compound; space group; case; theory; maximum spin magnetic moment on a single atom [Bohr magnetons]
CdCl2-type CoCl2; R-3m; sheet, 1 layer; mTASK; 2.746